crystal, symmetry, case, functional, result
C6 Na1 Sb3, P-3m1, "(0001) facet, slab: large", "learned potential, on a structure that it relaxed and DFT didn't", "MLIP adsorption energy of OH at the MLIP-relaxed geometry, without DFT relaxation 1.33 eV; MLIP adsorption energy of OOH at the MLIP-relaxed geometry, without DFT relaxation 4.76 eV; OH adsorption energy minus OOH adsorption energy from a machine learning potential on its own optimised structure without DFT reoptimisation -3.42 eV"
Cr1 Ni1 O7 Se1, P21, -, r²SCAN+U, net magnetic moment μ 0.00 μB per atom
Ag23 Eu1 F48 Mg1 Rh7, P1, -, r2SCAN meta-GGA, crystallographic density Dx 6.51 g/cm³; E_compound − E_competing phases 15 meV/atom; energy of cohesion 3.52 eV atom⁻¹; total DOS at the Fermi energy 0.10 per eV per atom
Al5 Mo7 N14, Cm, O in dilute solid solution, r2SCAN meta-GGA, relaxation volume of O on the N site 1.0 Å3
C6 Cs5, C2221, -, r²SCAN+rVV10, crystallographic density Dx 2.54 g/cm³; E_compound − E_competing phases 66 meV/atom; energy of cohesion 4.55 eV atom⁻¹; total DOS at the Fermi energy 0.57 per eV per atom
ReB2-type RuB2, -, "(10-10) facet, sites: 1", "RPA, on RPBE's structures", RPA adsorption energy of H -0.60 eV; RPA adsorption energy of S -1.49 eV; E_ads(H) − E_ads(S) (RPA) 0.88 eV
Li1 S6 Ta2, P-31m, (21-30) facet, r²SCAN+D4, ionization potential (IP) 5.98 eV
Be4 Si2 Ti3 W3, Amm2, -, r2SCAN meta-GGA, crystallographic density Dx 8.60 g/cm³; E_compound − E_competing phases 127 meV/atom; energy of cohesion 5.58 eV atom⁻¹; total DOS at the Fermi energy 0.39 per eV per atom